Simulation summary

| Compound | Symmetry | Functional | Remark | Result |
|---|---|---|---|---|
| AgRhIO₆ | P3̄1c | hybrid DFT (HSE06) | - | max. abs. magnetic moment per Rh atom (within atomic spheres) 0.48 Bohr magnetons; max. abs. magnetic moment per Ag atom (within atomic spheres) 0.13 Bohr magnetons |
| K₂Hg₂F₇ (potassium mercury fluoride) | Cmmm | hybrid DFT (HSE06) | - | max. abs. magnetic moment per F atom (within atomic spheres) 0.30 Bohr magnetons; max. abs. magnetic moment per Hg atom (within atomic spheres) 0.16 Bohr magnetons |
| KNaBiCl₆ (potassium sodium bismuth chloride) | P312 | hybrid DFT (HSE06) | - | max. abs. magnetic moment per Bi atom (within atomic spheres) 0.13 Bohr magnetons; max. abs. magnetic moment per Cl atom (within atomic spheres) 0.12 Bohr magnetons |
| Y₅Ir₂O₁₂ (yttrium iridium oxide) | C2/m | hybrid DFT (HSE06) | - | max. abs. magnetic moment per Ir atom (within atomic spheres) 0.82 Bohr magnetons; max. abs. magnetic moment per O atom (within atomic spheres) 0.14 Bohr magnetons |
| Ce₈TaS₁₇ (cerium tantalum sulfide) | C2/m | hybrid DFT (HSE06) | - | max. abs. magnetic moment per Ce atom (within atomic spheres) 0.95 Bohr magnetons; max. abs. magnetic moment per S atom (within atomic spheres) 0.23 Bohr magnetons |
| K₄NaCe₃O₈ (potassium sodium cerium oxide) | R3̄m | hybrid DFT (HSE06) | - | max. abs. magnetic moment per Ce atom (within atomic spheres) 0.83 Bohr magnetons |
| CuPS3 | C2/m | hybrid DFT (HSE06) | - | max. abs. magnetic moment per Cu atom (within atomic spheres) 0.50 Bohr magnetons; max. abs. magnetic moment per S atom (within atomic spheres) 0.19 Bohr magnetons |
| SrRhO3 | I4/mcm | hybrid DFT (HSE06) | - | max. abs. magnetic moment per Rh atom (within atomic spheres) 0.61 Bohr magnetons; max. abs. magnetic moment per O atom (within atomic spheres) 0.17 Bohr magnetons |
| Sr₂RhZrO₆ (strontium rhodium zirconium oxide) | Fm3̄m | hybrid DFT (HSE06) | - | max. abs. magnetic moment per Rh atom (within atomic spheres) 0.64 Bohr magnetons |
| Cs4Ce3AgS8 | R-3m | hybrid DFT (HSE06) | - | max. abs. magnetic moment per Ce atom (within atomic spheres) 0.99 Bohr magnetons |
| Ce₂S₃F | Ibam | hybrid DFT (HSE06) | - | max. abs. magnetic moment per Ce atom (within atomic spheres) 0.96 Bohr magnetons |
| K₃Li₂AlF₉ (potassium lithium aluminum fluoride) | P3̄m1 | hybrid DFT (HSE06) | - | max. abs. magnetic moment per F atom (within atomic spheres) 0.34 Bohr magnetons |
| Ba₃Rh₂ZrO₉ (barium rhodium zirconium oxide) | P6₃/mmc | hybrid DFT (HSE06) | - | max. abs. magnetic moment per Rh atom (within atomic spheres) 0.64 Bohr magnetons; max. abs. magnetic moment per O atom (within atomic spheres) 0.11 Bohr magnetons |
| K₃SrAc₂O₆ (potassium strontium actinium oxide) | C2/m | hybrid DFT (HSE06) | - | max. abs. magnetic moment per O atom (within atomic spheres) 0.39 Bohr magnetons |
| pyrochlore Y₂Rh₂O₇ | - | hybrid DFT (HSE06) | - | max. abs. magnetic moment per Rh atom (within atomic spheres) 0.67 Bohr magnetons |
| Cu₂AlCl₆ (copper aluminum chloride) | Ibam | hybrid DFT (HSE06) | - | max. abs. magnetic moment per Cu atom (within atomic spheres) 0.49 Bohr magnetons |
| terbium monobromide | R3̄m | hybrid DFT (HSE06) | 4f moments left out | max. abs. magnetic moment per Tb atom (within atomic spheres) 0.14 Bohr magnetons |
| K2AlF6 | P-3m1 | hybrid DFT (HSE06) | - | max. abs. magnetic moment per F atom (within atomic spheres) 0.19 Bohr magnetons |
| BiGeTeO₆ | P3̄1c | hybrid DFT (HSE06) | - | max. abs. magnetic moment per Te atom (within atomic spheres) 0.14 Bohr magnetons; max. abs. magnetic moment per O atom (within atomic spheres) 0.11 Bohr magnetons |
| MnRhO4 | Cmmm | hybrid DFT (HSE06) | - | max. abs. magnetic moment per Mn atom (within atomic spheres) 2.77 Bohr magnetons; max. abs. magnetic moment per Rh atom (within atomic spheres) 0.55 Bohr magnetons; max. abs. magnetic moment per O atom (within atomic spheres) 0.13 Bohr magnetons |
| TlMn₃O₈ (thallium manganese oxide) | C2/m | hybrid DFT (HSE06) | - | max. abs. magnetic moment per Mn atom (within atomic spheres) 2.95 Bohr magnetons; max. abs. magnetic moment per O atom (within atomic spheres) 0.26 Bohr magnetons |
| K₂LiZnF₆ (potassium lithium zinc fluoride) | Fm3̄m | hybrid DFT (HSE06) | - | max. abs. magnetic moment per Zn atom (within atomic spheres) 0.29 Bohr magnetons; max. abs. magnetic moment per F atom (within atomic spheres) 0.12 Bohr magnetons |
| KHgZnF6 | P-31c | hybrid DFT (HSE06) | - | max. abs. magnetic moment per Hg atom (within atomic spheres) 0.30 Bohr magnetons; max. abs. magnetic moment per F atom (within atomic spheres) 0.20 Bohr magnetons |
| Sr₂NiOsO₆ (strontium nickel osmium oxide) | R3̄ | hybrid DFT (HSE06) | - | max. abs. magnetic moment per Ni atom (within atomic spheres) 1.77 Bohr magnetons; max. abs. magnetic moment per Os atom (within atomic spheres) 1.09 Bohr magnetons; max. abs. magnetic moment per O atom (within atomic spheres) 0.14 Bohr magnetons |
| Rb2Fe2Cl7 | C2/m | hybrid DFT (HSE06) | - | max. abs. magnetic moment per Fe atom (within atomic spheres) 3.74 Bohr magnetons; max. abs. magnetic moment per Cl atom (within atomic spheres) 0.14 Bohr magnetons |
| MnPdF6 | R-3 | hybrid DFT (HSE06) | - | max. abs. magnetic moment per Mn atom (within atomic spheres) 2.56 Bohr magnetons; max. abs. magnetic moment per Pd atom (within atomic spheres) 1.46 Bohr magnetons |
| AgCu₄F₈ (silver copper fluoride) | C2/m | hybrid DFT (HSE06) | - | max. abs. magnetic moment per Cu atom (within atomic spheres) 0.70 Bohr magnetons |
| K₂NiI₂Br₂ | Fmmm | hybrid DFT (HSE06) | - | max. abs. magnetic moment per Ni atom (within atomic spheres) 1.63 Bohr magnetons |
| Na₃Zn₂PdO₆ (sodium zinc palladium oxide) | C2/m | hybrid DFT (HSE06) | - | max. abs. magnetic moment per O atom (within atomic spheres) 0.28 Bohr magnetons |
| FrV₂Cl₈ (francium vanadium chloride) | C2/m | hybrid DFT (HSE06) | - | max. abs. magnetic moment per V atom (within atomic spheres) 1.68 Bohr magnetons |
| Cs₃Ag₂ScF₉ (cesium silver scandium fluoride) | P3̄m1 | hybrid DFT (HSE06) | - | max. abs. magnetic moment per Ag atom (within atomic spheres) 0.33 Bohr magnetons; max. abs. magnetic moment per F atom (within atomic spheres) 0.20 Bohr magnetons |
| SrScRuO₆ (strontium scandium ruthenium oxide) | P312 | hybrid DFT (HSE06) | - | max. abs. magnetic moment per Ru atom (within atomic spheres) 0.67 Bohr magnetons; max. abs. magnetic moment per O atom (within atomic spheres) 0.11 Bohr magnetons |